Crystal	Symmetry	Case	measured	Functional	Remark	Result
CaY₂Cu₂Al₇	R3̄m, rhombohedral	-	-	r2SCAN+rVV10	-	electronic DOS in a window of about ±0.4 eV centered on the Fermi energy 0.364 states/eV per atom
NaLiZnSe₂ (110) surface	C2/m, monoclinic	d_slab = 15.2 Å	-	PET-MAD-S 1.6 (machine-learned potential)	-	surface formation energy 0.52 J/m²
MgZn₂SSe₂ (100) surface	I4̄m2, tetragonal	d_slab = 4.0 Å	-	DFT-LDA	-	electron affinity χ 3.78 eV
HfPdNiAl	P-6m2	neutral Ni-on-Hf antisite (14-fold site), 32-atom cell, from the pure elements	-	GGA-PBEsol	-	E_form 2.49 eV
Y3AlN	Cmcm	-	-	HSEsol	-	calculated band gap 0.00 eV
CrB-type scandium monosilicide	-	Ir_Si, 1 in every 14 substituted	-	r²SCAN	-	unit-cell parameter a 3.984 Å; unit cell dimension b 9.908 Å; lattice parameter c 3.699 Å; ⟨d⟩ from the doped site to its 2 NNs 2.450 Å; ΔV/V (per-atom volumes) 0.961 %
InAu₅Sb₂ (100) surface	P2₁/m, monoclinic	d_slab = 9.7 Å	-	GGA-PBEsol	-	work function 4.44 eV
YGa₆ (101) surface	P4/nbm, tetragonal	d_slab = 4.6 Å	-	HISS	-	work function 4.54 eV
Ba4Co3NiGa8	Cm	-	-	HSE	doubtful: it includes the strain energy of another functional's geometry	E_form -0.20 eV per atom
BaMg₂P₂O₈	P3̄, trigonal	-	-	DFT-LDA	-	E_form -2.98 eV per atom
CaRhPtGa₂ (100) surface	P4/nmm, tetragonal	d_slab = 6.4 Å	-	r²SCAN	doubtful	electronic DOS in a window of about ±0.2 eV centered on the Fermi energy 0.351 states/eV per atom
Ge₂Si₅C	I4̄, tetragonal	-	-	r²SCAN	-	E_form 0.09 eV per atom
Hf₃TiS₄Se₄	Pm, monoclinic	freestanding sheet, 2-layer	-	rVV10	-	hole eff. mass (directional harmonic avg.) 0.197 m_0
KNa2H3Cl6	C2/m	-	-	GGA-PBEsol	-	calculated band gap 5.37 eV
Cu₂HgGeSSe₃	Cm, monoclinic	-	-	GGA-PBEsol	-	minimum optical phonon frequency ω_min at the Γ point (imaginary modes negative) 36.07 cm-1
ScSbO₄ (001) surface	P2₁/c, monoclinic	d_slab = 7.9 Å	-	r²SCAN	-	electron affinity χ 4.39 eV
wurtz-stannite Ag₂CdGeS₄	-	-	Ag2CdGeS4 (orthorhombic): band gap = 2.32 eV	r2SCAN+rVV10	-	calculated largest spacing between adjacent energy levels near the Fermi level 1.030 eV; calculated E_gap (HOMO-LUMO) 1.030 eV
CaPdGa₁₁	P1̄, triclinic	Vac_Ga⁰ (12-fold site), simulation box of 26 atoms	-	r2SCAN+SOC	-	electronic DOS in a window of about ±0.4 eV centered on the Fermi energy 0.334 states/eV per atom
HfTa₄Nb₅ (101) surface	P4/mmm, tetragonal	d_slab = 6.4 Å	-	GGA-PBEsol	-	work function 3.90 eV
nickel monoxide (NiO)	R3̄m, rhombohedral	-	-	PBEsol+DMFT	-	largest long-lived d-shell local moment in the paramagnetic state 1.877 μ_B; maximum instantaneous local moment of a d shell 1.908 μ_B
Pd₃NiSe₆	R3, rhombohedral	Vac_Pd⁰ (site 3 of 3), 30-atom simulation cell, with respect to the elemental phases	-	r²SCAN	-	E_form 1.52 eV
SrRuAlO₆	P312, trigonal	Srᵢ⁰, 27-atom simulation cell, with respect to the elemental phases	-	mBEEF	doubtful: it includes the strain energy of another functional's geometry	E_form -4.91 eV
B2 VRu	Pm-3m	Y substituting for V, 1 in 16	-	r²SCAN	-	ΔE_sub 0.83 eV
Sr₄Pd₄Au₄As₄Bi₃Sb	I4mm, tetragonal	-	-	r²SCAN	-	volume per atom 23.8 Å³ per atom